Calculated properties

According to HSE, Dy₂TeS₂ [Pnma, No. 62] (remark: 4f levels left out) has a theoretical band gap of 0.70 eV. At the r²SCAN level, CaPd₅P₂ [Immm, No. 71] shows a magnetic moment of 0.00 Bohr magnetons per atom.